{"formula": "TaMo", "sg": "Cmmm, No. 65", "case": "under biaxial strain of +1.5% in the (100) plane", "xc": "DFT (LDA)", "computed band gap [eV]": 0.0}
{"formula": "rock-salt RbBr", "sg": "Fm-3m, No. 225", "lab value": "band gap 7.7 eV (single crystal)", "xc": "PBE0@PBE", "computed band gap [eV]": 6.1}
{"formula": "Mg2Pb", "sg": "Fm-3m, No. 225", "xc": "hybrid DFT (HSE06)", "computed band gap [eV]": 0.2}
{"formula": "ZrMoS5", "sg": "I4mm, No. 107", "case": "at p = 6 GPa", "xc": "DFT (PBEsol)", "computed band gap [eV]": 0.0}